Computed values

When Ag2GeMgS4 (space group I-42m, No. 121) is calculated with r2SCAN, the lowest ω_opt(Γ) (< 0 if imaginary) is 49.64 cm^-1.
We ran PBEsol on Ge2IrNi2Pd (space group P4mm, No. 99) and found that its lowest ω_opt(Γ) (< 0 if imaginary) is 92.86 cm^-1, its ρab (phonon-limited, 300 K) is 36.62 μΩ·cm, its c-axis resistivity due to electron-phonon scattering at 300 K is 37.91 μΩ·cm, its λep is 0.376 and its 300 K electron mean free path is 4.888 nm.
We ran PBEsol on CdK2S4Sn (space group I-42m, No. 121) (under 4.5 GPa) and found that its lowest ω_opt(Γ) (< 0 if imaginary) is 70.07 cm^-1, its mean electronic dielectric constant ε∞ is 5.774, its direction-averaged n(0) is 2.403 and its birefringence Δn (ne − no) is 0.315.
We ran PBEsol on hexagonal cadmium(II) telluride (uniaxial strain ∥ [0001]: -1%) and found that its lowest ω_opt(Γ) (< 0 if imaginary) is 25.15 cm^-1.